DFT results

1. tetragonal MgPd5Ag2 (I4/mmm): r2SCAN resistivity times mean free path along worst axis 18.3 ×10⁻¹⁶ Ω m²